First-principles data

Formula; Space group; System; Method; Vacuum work function [eV]; observed
Al3PdMg2(02-21) slab; R-3m; -; r2SCAN; 4.0; -
VTi4Si3(10-11) slab; P-31m; -; r2SCAN; 3.6; -
RhPtBeZn; F-43m; (100) surface; r2SCAN; 4.6; -
Sc5Te4(110) slab; I4/m; -; r2SCAN; 3.3; -
TaB; Cmcm; (001) surface; r²SCAN+rVV10; 3.7; TaB (Cmcm): work function = 2.9 eV
Ni9Mg2Pr(10-14) slab; R-3m; -; r2SCAN; 3.9; -
Pd6Se(101) slab; Pnma; -; r2SCAN; 4.9; -
hcp rhenium(0001) slab; P63/mmc; -; r2SCAN; 5.0; work function = 5.59 eV (single crystal, (0001) face)